DFT results

* orthorhombic Sc<sub>2</sub>IrPtGa<sub>4</sub> (Amm2, no. 38): DFT-r2SCAN 450 nm reflectance 48 %, 550 nm reflectance 50 %, 633 nm reflectance 58 %, 650 nm reflectance 58 %
* PbMnInCl5 (C2/c): r²SCAN+U+rVV10 formation energy from the elements -1.28 eV/atom